formula  space group  system  theory  volume [Å³ per atom]
CsCd4P2As  P4/mmm  -  LDA  25.1
Pb₂MgSnSe₄  P2/m, monoclinic  +2.25% [010] uniaxial strain  HISS  26.8
Sr₂PtRh₃  R-3m, rhombohedral  -  OFR2  18.8
ZrSeTe  P-3m1, trigonal  -  BEEF-vdW  29.7